PBEsol run on monoclinic ZrO2 (space group P21/c), Rh substituting for Zr, 1 in 8 finished: substitution energy = 9.6 eV
PBEsol run on Pb2FeBiO6 (space group C2/m), (010) surface, 8.5 Å film (remark: not the ground state) finished: surface energy = 0.8 J/m²
r2SCAN run on Ni₂Pt₄Fe₃ (space group C2/m), (100) face, 15.7 Å thick (remark: doubtful: the result may have an error that comes from the set-up or the analysis) finished: largest spin moment on one atom = 3.388 μB
HLE17 run on YZrIr (space group P31m), neutral Ir interstitial, 27-atom cell finished: density of states within about 0.4 eV of the Fermi level = 0.985 states/eV per atom
r2SCAN run on Al₈LaMg₃ (space group P3m1), Ge_Al defect (site 1 of 4), Ge doping level: 12.5% (remark: doubtful: the k-mesh, or the interpolation on it, may be too coarse) finished: lattice constant a = 5.590 Å, lattice constant c = 8.654 Å, mean distance from the doped site to its 6 nearest neighbours = 2.685 Å
PBEsol run on VPd3 (space group Pm-3m), Fe substituting for V, 1 in 8 (remark: doubtful) finished: net spin moment of the cell = 12.01 μB
r2SCAN run on Cd2HgTe3 (space group C2), neutral Hg-on-Te antisite (3-fold site), 24-atom cell, from the pure elements finished: formation energy = 1.5 eV
HISS run on Mg₃Se₂Te (space group Cc), (010) face, 6.5 Å thick finished: ionization potential = 6.6 eV
OFR2 run on orthorhombic perovskite VCaO₃, Na_V defect, 1 of 8 replaced (remark: doubtful: it includes the strain energy of another functional's geometry) finished: substitution energy = 2.9 eV
vdW-DF-C09 run on Ni₂Co₃Rh (space group P3m1), (112̄0) face, 3.8 Å thick finished: density of states within about 0.2 eV of the Fermi level = 1.557 states/eV per atom, spin polarisation near the Fermi level = -54.45 %, largest spin moment on one atom = 1.938 μB
r2SCAN+D3(BJ) run on Sn₂Nb₃TaO₁₂ (space group P1) finished: hole mass (harmonic mean over directions) = 0.999 m_e, energy of mixing from Ta2SnO6 and Nb2SnO6 in the C2/c structure = 0.167 meV/atom
LDA run on BaGeAs2 (space group I-42d), (110) surface, 15.8 Å film finished: ionization potential = 3.9 eV
HSE06 run on Cu₆Sr₂As₅ (space group I4/mmm), V_Cu (q = 0) defect (4-fold site), 26-atom supercell finished: density of states within about 0.4 eV of the Fermi level = 0.210 states/eV per atom
PBEsol run on Ga₂Mo₃VC₂ (space group P3m1) finished: volume = 13 Å³ per atom
MS-PBEl run on ZnCu₂Sr₂O₂S₂ (space group I4/mmm), (100) face, 7.9 Å thick (remark: doubtful: it includes the strain energy of another functional's geometry) finished: surface energy = 0.6 J/m²
HLE16 run on Pd₂Se₃, Se_Pd (q = 0) defect in a sheet, 20-atom supercell finished: electron affinity = 5.9 eV